lutetium–lead neutral-atom pair in isolation, lowest-energy electronic state found; scalar-relativistic r2SCAN; splitting between the two lowest-energy electron configurations found (R = 1.8 Å) 0.39 eV; splitting between the two lowest-energy electron configurations found (R = 2 Å) 0.01 eV; splitting between the two lowest-energy electron configurations found (R = 2.2 Å) 0.47 eV; splitting between the two lowest-energy electron configurations found (R = 2.4 Å) 0.28 eV; splitting between the two lowest-energy electron configurations found (R = 2.6 Å) 0.05 eV